Crystal  Space group  System  Theory  Result  experimental value
trigonal SnReSe₄  P3m1  at 2 GPa  LDA  net moment 0.12 μB per atom  -
orthorhombic ZnGeN2  Pna21  +3% shear strain between [001] and [010]  HSE06@PBE  computed band gap 3.25 eV  ZnGeN2 (Pna21): band gap 3.4 eV (vapor-liquid-solid grown, photoluminescence)
tetragonal LiLaAg₄Ge₄  P4mm  -  MACE-MPA-0 (machine-learned potential)  lowest optical phonon at the zone centre (negative if imaginary) -35.26 cm⁻¹  -
trigonal MgZn₅STe₅  P3m1  -  PBEsol  computed smallest direct gap 0.580 eV  -